First-principles data

CrTiZrN$_{3}$ [I4mm] by HSE12 => highest spin moment of any atom 2.946 Bohr magnetons
Ti3Al3Si2C4 [P-3m1], neutral Al-on-Si antisite, 48-atom cell, from the pure elements by PBEsol => defect formation energy 0.35 eV
Sr2RuAlO6 [Fm-3m] by revTPSS (remark: not the ground state; doubtful: the moment doesn't fit the electron count, so bands are partly filled on this k-mesh) => highest spin moment of any atom 1.841 Bohr magnetons
YPtGa$_{4}$ [Cmcm], (110) slab, thickness t = 12.2 Å by r2SCAN+SOC => electronic density of states near the Fermi level (within about 0.2 eV) 0.366 states/eV per atom
Mg$_{3}$Zn$_{3}$S$_{5}$Se [Cm], (010) slab, thickness t = 17.7 Å by MS2 => calculated smallest valence-to-conduction band gap at the same k-point 3.052 eV
CuBiTe$_{3}$ [Cmc2$_{1}$] by r2SCAN => heat of formation -0.13 eV per atom
RhPd$_{4}$ [R$\bar{3}$m] by optB88-vdW => electronic density of states near the Fermi level (within about 0.4 eV) 1.671 states/eV per atom
Pt$_{3}$Ag$_{2}$ [R$\bar{3}$m], (10$\bar{1}$1) slab, thickness t = 7.2 Å by PBEsol => WF 5.18 eV
Nb$_{6}$IrSn [Pm$\bar{3}$], substitutional As impurity at the Sn site, substitution level 1/4 by r2SCAN => lattice constant a 5.199 Å, mean distance between the dopant and its 12 nearest neighbours 2.855 Å, relative change in volume per atom -1.134 %
ordered HfSe$_{1.5}$Te$_{0.5}$ [Pm], substitutional Sb impurity at the Se site (site 2 of 3), substitution level 1/12 by rVV10 => substitution energy E$_{sub}$ 2.30 eV
RhPd$_{2}$In$_{6}$ [P$\bar{3}$m1], (0001) slab, thickness t = 10.8 Å by HSE06 => WF 3.85 eV
La$_{2}$Rh$_{2}$Bi [P4/mbm], (100) slab, thickness t = 11.5 Å by WC (remark: doubtful) => electronic density of states near the Fermi level (within about 0.2 eV) 0.664 states/eV per atom